formula	space group	system	theory	remark	result
GaAlAs2 (P-4m2) with C on 6.25% of the Ga sites (6.8×10²⁰ cm⁻³)	-	ordered alloy, periodic array of neutral dopants, at the undoped r2SCAN lattice, no spin-orbit coupling	LAK on r²SCAN geometries	not checked against measurements; one dopant per cell can't show mixed charge states	number of free charge carriers in the host bands per impurity atom 0.00
HfZrO4	Pc	Ti_Hf-Sr_Hf complex, polar orthorhombic phase, Hf and Zr in alternate (001) planes, charge -2, atom: O with 1 Ti at 1.79 Å, 1 Zr at 2.20 Å and 1 Sr at 2.45 Å, 1.8 Å from the defect	HSE06 ΔSCF on r²SCAN geometries	such values missed their lab check	O 1s core-level shift relative to the same site in the perfect crystal -0.38 eV; O 1s core-level binding energy shift relative to the average over O sites in the perfect crystal -0.62 eV
amorphous indium gallium oxide with an atomic In:Ga ratio of 1:5	-	In atom (bonded to 5 O at 2.06 to 2.41 Å), defect-free, quenched sample 4	LAK on r²SCAN geometries	such values missed their lab check, which had only other elements; a learned potential made the glass	¹¹⁵In nuclear quadrupole coupling constant (C_Q) 136 MHz
CH3CH2I* → CH3CHI* + H* on Cp-precovered Rh(111) (1.9 Cp/nm²)	-	1.57 nm² cell	rev-vdW-DF2	this method missed its lab check on clean surfaces' barriers; only an estimate, as no saddle converged; a reactant or product has no intact minimum; further bonds break past the saddle	energy barrier for the surface reaction from the adsorbed initial state 0.36 eV
the reaction Ru(acac)2(CO)2* → Ru(acac)2(CO)* + CO* on Ru(10-15) precovered with 4.1 CH3 per nm²	-	1.69 nm² cell, acac: acetylacetonate	harmonic transition-state theory on rev-vdW-DF2	this method missed its lab check on clean surfaces' barriers; any barrier to entering the layer is left out; may be too fast, as any rise to the separated fragments isn't counted	log10 of the probability of reaction per impinging gas molecule at 300 °C, provided the layer does not block it 0.0
tetragonal (P42/nmc) Hf0.75Zr0.25O2 with Gd on 6.25% of the cation sites and compensating vacancies on 1.56% of the O sites	-	stress-free, one quasi-random Hf23Zr7Gd2O63 cell	r²SCAN	not checked against measurements	tr(ε_∞)/3 4.77
reaction MoCp(CO)2(NO)* → Mo(cyclo[CCHCHCHCH])(CO)2(NO)* + H* on Mo(321) precovered with 10.8 O per nm²	-	1.67 nm² cell	RPBE//rev-vdW-DF2	the barrier may be too high, as the path starts above the reactants' lowest state	energy barrier for the surface reaction from the adsorbed initial state 1.77 eV; transition-state energy relative to the gas-phase reactant 1.78 eV; difference in gas-referenced transition-state energy between the covered and clean surfaces (covered − clean) 3.67 eV
SiO2 on (001)-oriented Si	-	O atom (bonded to 2 Si at 1.60 to 1.66 Å with an angle of 136°; 3.3 Å from the defect's centre; 0.6 Å into the Si from the interface) at a Si dangling bond (backed by three Si, a model of the Pb1 centre) with P in place of the Si (charge 0; 0.6 Å into the Si from the interface) in a stack	r²SCAN ΔSCF on HSE06 geometries	atoms' shifts narrowly missed their lab check; one small model of the interface; includes this model's interface dipole	oxygen 1s binding energy minus its average over the interior of the amorphous SiO2 lacking the defect -1.47 eV
hexagonal GaN	-	Si_Ga-Cd_Ga complex, charge +1, spin 1/2, about C1 symmetry, nucleus: Si with 4 N at 1.74 to 1.80 Å, part of the defect, 3.92 Å from the atom with the most spin	DD-PBE0 on HSE06 geometries	the isotropic part lacks core polarization	isotropic ²⁹Si hyperfine parameter A_iso 1.38 MHz; anisotropic ²⁹Si hyperfine constant b (A∥ = a + 2b) -0.17 MHz
amorphous In-Ga-Zn oxide (In:Ga:Zn = 3:1:1)	-	O atom (bonded to 2 In and 1 Ga; to 3 In and 1 Ga without the defect; 2.32 Å from the defect) at an O vacancy (charge +2; the missing O was bonded to 2 In and 1 Ga; nearest metals Ga at 2.1 Å, In at 2.2 Å, In at 2.3 Å, In at 3.1 Å and Zn at 3.4 Å)	HSE06 on r²SCAN geometries	such values missed their lab check; a learned potential made the glass	C_Q(¹⁷O) 5.18 MHz
the Σ3 (112)[1-10] symmetric tilt grain boundary in fcc Ir	-	pulled along its normal at 0 K with the lateral lattice held, 32-site bicrystal 2.7 Å across at its narrowest with boundaries 13 Å apart, 450 eV cutoff, strain counted from the clean bicrystal's length, tension positive	r²SCAN	-	stress along the loading direction at 0% strain 0.2 GPa; stress along the loading direction at 3% strain 15.7 GPa; stress along the loading direction at 6% strain 25.7 GPa; stress along the loading direction at 9% strain 31.6 GPa; stress along the loading direction at 12% strain 36.3 GPa; stress along the loading direction at 12.75% strain 36.5 GPa
amorphous In-Ga oxide (In:Ga = 1:1)	-	Ga atom (bonded to 4 O; 3.70 Å from the defect) at an O vacancy holding one H (charge +1; as H on metal; the missing O was bonded to 1 In and 2 Ga; nearest metals Ga at 1.6 Å, In at 2.1 Å, Ga at 2.1 Å, In at 3.5 Å and Ga at 3.7 Å)	r²SCAN	not checked against measurements; a learned potential made the glass; without the cell's charged background, about 0.2 eV higher per unit of positive charge; with the core hole its sign may differ	initial-state Ga 1s core-level binding energy shift relative to the Ga average in the defect-free film 0.17 eV; initial-state Ga 1s core-level binding energy shift relative to the same atom in the defect-free structure 0.19 eV
α-cristobalite SiO2(101) with 4.9 single silanols per nm²	-	O atom (in C4H10GaO3; bonded to H and O; donating an H bond to O) of the adsorbed product of the step O-GaEt2* + O3 → O-GaEt(CH2CH2-OOOH)* (earlier: GaEt3 binds at O-H and loses Et as C2H6), coverage 0.61 per nm²	r²SCAN ΔSCF on r²SCAN+rVV10 geometries	not checked against measurements; the product may have lower forms; less sure, as electrons probably drifted into a level that the hole pulls down	O 1s binding energy shift relative to O bonded to O in gas-phase O3 -3.08 eV; core-hole relaxation part of ΔE_B(O 1s) w.r.t. O bound to a neighbouring O in gas-phase O3 -1.52 eV
gaseous PHBr2	-	name: dibromophosphine	binary-encounter-Bethe (BEB) theory on G0W0 levels//ωB97X-D3(BJ)	this method missed its lab check	maximum total electron ionization cross section σ_max 12.7 Å²
gaseous Mn(iPr-amd)2	-	name: bis(N,N'-diisopropylacetamidinato)manganese	ωB97X-D3(BJ)	-	Mn–N distance (center to ligand) 2.116 Å; smallest nitrogen–manganese–nitrogen angle 63 deg; max. bond angle N-Mn-N 137 deg
HfO2 (polar orthorhombic Pca2₁) doped with Y on 12.5% of the cation sublattice and charge-balanced by vacancies on 3.12% of O sites	-	clamped to the polar phase's (001) plane at +2% biaxial strain, in its own lowest orientation, one quasi-random Hf28Y4O62 cell	r²SCAN+rVV10	-	Bader charge of Y (average) 2.25 e; Bader charge of Hf (average) 2.72 e; Bader charge of O (average) -1.38 e
gas-phase dissociative electron attachment e⁻ + LaCl2(OEt) → LaCl(OEt) + Cl⁻	-	-	PBE0-D3(BJ)//ωB97X-D3(BJ)	not checked against measurements	thermodynamic energy threshold E_thr at 0 K 1.69 eV
Hf0.75Zr0.25O2 (polar orthorhombic Pca2₁) doped with Ga on 12.5% of the cation sublattice and charge-balanced by vacancies on 3.12% of O sites	-	stress-free, one quasi-random Hf21Zr7Ga4O62 cell	PBEsol	-	orientationally averaged static dielectric constant, clamped cell 24.3; clamped static relative permittivity along a (long axis) 20.3; ε_22^S (static) 25.3; ε_33^S (static, polar axis c) 27.4
V_Ga near the interface of pseudomorphic Al0.5Ga0.5N on GaN(0001)	-	3.6 Å into the GaN from interface 1, the Ga face, (0001), of GaN against Al0.5Ga0.5N, at a site bonded to 4 N	TASK	one site in one model; the defect moves or rebonds away from this site; a broken-symmetry spin state; the same calculation in HSE06 missed its lab check	effective correlation energy U (negative for negative-U behavior), charge state +2 -0.76 eV; effective correlation energy U (negative for negative-U behavior), charge state +1 0.38 eV
a perfect crystal of fcc Cu	-	pulled normal to (221) at 0 K with the lateral lattice held and no shear, in its smallest cell, which allows no slip	r²SCAN	not checked against measurements	ideal tensile strength (ITS, max. normal stress) 23.1 GPa
unmodified RuAl (110) surface	-	ordered monolayer of the carboxylic acid C13H23F3O2 (R-COOH → RCOO* + ½ H2, R = 12,12,12-trifluorododecyl), 3.99 molecules per nm², 1 per cell	optB88-vdW on rev-vdW-DF2 geometries	not checked against measurements; r2SCAN+rVV10's magnetism here may be an artefact	energy of reaction per attached molecule starting from the unfunctionalised substrate and the gas (negative if downhill) -2.78 eV
Si(100)-(2×1), with one F on each dimer atom	-	N atom (bonded to 2 C and Hf; N-C 1.45 Å, N-Hf 2.00 Å) of intact adsorbed HfCp(NMe2)3, coverage 0.85 per nm²	r²SCAN ΔSCF on r²SCAN+rVV10 geometries	its lab check passed, but had no case like this; partly dissociated, with a bond stretched by over 18%; at best metastable, as a reacted form is lower	N 1s core-level binding energy (CLBE, from the surface's pre-adsorption vacuum level, aligned to one measured peak) 403.98 eV
tetragonal rutile SnO2	-	Pd_Sn center, charge +1, spin 1/2, about C2v symmetry	DD-PBE0 on HSE06 geometries	-	total oxygen spin population 0.87 electrons; total palladium spin population 0.15 electrons; total tin spin population -0.01 electrons
the reaction CuI* → Cu* + I* on Al-terminated θ-CuAl2(001) precovered with 15.7 Al per nm²	-	1.46 nm² cell	harmonic transition-state theory on r²SCAN+rVV10//rev-vdW-DF2	the same calculation in rev-vdW-DF2 missed its lab check on clean surfaces' barriers; the surface itself rearranges; it may split as it lands	log10 k_fwd (s⁻¹) at 200 °C 11.6; log10 k_fwd (s⁻¹) at 300 °C 11.7; log10 k_fwd (s⁻¹) at 400 °C 11.8
a bilayer of HfSSe (Se-Hf-S from the bottom) on HfS2 in AbC BcA stacking	-	sites lettered from the bottom, anions in capitals, strained to a common lattice	optB86b-vdW	not checked against measurements	VBM relative to the vacuum level above -5.788 eV; CBM vs. vacuum (top surface) -5.312 eV
the reaction SiI2* → SiI* + I* on Si-terminated HfSi(210) (axes b < c < a)	-	-	RPBE//rev-vdW-DF2	-	energy barrier for the surface reaction from the adsorbed initial state 0.21 eV; transition-state energy relative to the gas-phase reactant -1.93 eV
wet-etch step in which H3PO4 in water breaks the Si-O bond of the SiO2 cluster model SiF3-OSi(OH)3	-	6 further explicit waters, etchant at 1 mol/L, associative path	PBE0-D3(BJ)/SMD//B3LYP-D4	this method missed its lab check; a lower path may exist	Gibbs free energy of activation ΔG‡ at 25 °C for the greatest climb from the reactants or any previously reached minimum 42.7 kJ/mol; base-10 logarithm of the per-bond Eyring rate in s⁻¹ at 25 °C and an etchant concentration of 1 mol L⁻¹ 5.3
non-crystalline SiO2 layer over a non-crystalline InGaZnO4 underlayer	-	Zn atom (bonded to 4 O at 1.92 to 2.19 Å; 3.3 Å from the defect's centre; 6.2 Å into the amorphous InGaZnO4 from the interface) at an O vacancy with added 2 H (charge +4; 6.0 Å into the amorphous InGaZnO4 from the interface) in a stack	PBEsol ΔSCF on HSE06 geometries	atoms' shifts narrowly missed their lab check; one small model of the interface; includes a wider rearrangement of the stack; an unsure alignment; the passivant doesn't stay bonded at the defect	zinc 2p binding energy minus its average over the interior of the amorphous InGaZnO4 lacking the defect 0.54 eV; initial-state contribution to the Zn 2p core-level shift relative to the mean line position inside defect-free amorphous InGaZnO4 0.71 eV; Zn 2p final-state shift, referenced to the mean peak position in the interior of the pristine amorphous InGaZnO4 -0.17 eV
amorphous indium zinc oxide with an atomic In:Zn ratio of 2:1	-	Zn atom (bonded to 4 O; to 5 O without the defect; 2.46 Å from the defect) at an O vacancy holding two H (charge 0; as two H on metals; the missing O was bonded to 3 In and 1 Zn; nearest metals In at 2.0 Å, In at 2.1 Å, In at 2.4 Å, Zn at 2.7 Å and In at 3.3 Å)	LAK on r²SCAN geometries	such values missed their lab check; a learned potential made the glass	⁶⁷Zn NQCC (C_Q) 30.8 MHz
4H-SiC	-	complex formed by a vacancy on the C sublattice and vanadium on the Si site, on the hexagonal site of C and the quasi-cubic site of Si, net spin 0 μB at charge -1 and 1 μB at charge -2, in a metastable form at charge -1	HISS	may be a broken-symmetry spin state; such barriers missed their lab check, and real ones can be far lower	electron capture barrier E_b (classical, CCD, initial charge state q = -1) 0.17 eV; electron capture barrier from Marcus theory (initial charge state -1) 0.14 eV; hole capture barrier from Marcus theory (initial charge state -2) 2.10 eV
Al2SbAs	P-4m2	C_Al center, an ordered alloy	r²SCAN+rVV10 with HSE06 band edges	this method missed its lab check	max. stable charge state q 1 e; minimum stable charge state -1 e
hexagonal wurtzite Ga0.67Sc0.33N(0001) slab between the Ru-terminated (001) surfaces of two RuAl electrodes shorted together	-	8 cation planes thick, ordered alloy with zigzag chains of the rarer cation, CsCl-type RuAl strained to fit the film, single domain	RPBE on r²SCAN+rVV10 geometries	the same calculation in r2SCAN+rVV10 missed its lab check; an interface reacted; includes any change in the interface's bonding	switching-induced shift of the electron injection barrier (P away from minus toward the electrode) 0.53 eV